First-principles data

Crystal	Space group	System	Theory	Density of states N(E) averaged over approximately EF ± 0.4 eV [states/eV per atom]	Spin polarisation of the electronic states near the Fermi level [%]	Total spin magnetic moment of the cell [Bohr magnetons]	max. atomic spin moment ms [Bohr magnetons]
Cr4BiSe8	#166	Al substitutional on Cr (site 1 of 2), 1 of 8 replaced	r²SCAN	0.336	71.58	19.21	3.216